First-principles data

InGaZnO$_{4}$ glass, reaction In-O + H2O → In-OH + H-O of one molecule with one In-O bond, one representative scissile bond (2.19 Å), attacked In centre bound to 6 O, leaving-group O bound to 4 In at 108°, 112° and 139° to the scissile bond | rev-vdW-DF2 on r²SCAN+rVV10 geometries (remark: barely checked against measurements; a learned potential made the glass; probably about 0.2 eV too low, to judge by coupled cluster on molecules; the search is unsure in glasses with a metal; the attacked bond doesn't fully break) | energy of the transition state with respect to the separated reactants (free molecule and glass): 1.51 eV
AlMe2Cl adsorbed on α-quartz SiO2(0001) with 9.7 F per nm², associative (non-dissociative) adsorption at 0.70 nm⁻² | RPBE-D3//r²SCAN+rVV10 (remark: not checked against measurements; at best metastable, as a reacted form is lower in r2SCAN+rVV10) | adsorption energy relative to ½ [AlMe2Cl]2: 0.21 eV
vanadium–iodine neutral-atom pair in isolation, lowest-energy state found, separate α and β spatial orbitals | scalar-relativistic r²SCAN (remark: spin-contaminated, so the true ground state's may differ) | number of unpaired electrons (n$_{α}$ − n$_{β}$) at r = 0.3 Å: 0.00 | number of unpaired electrons (n$_{α}$ − n$_{β}$) at r = 0.35 Å: 0.00
B(SiH$_{3}$)$_{2}$⁻ formation through loss of neutral SiH$_{3}$ in DEA to gaseous B(SiH$_{3}$)$_{3}$ | ωB97M-V//ωB97X-D3(BJ) (remark: not checked against measurements) | minimum energy thermochemically required for the reaction at 0 K: 1.88 eV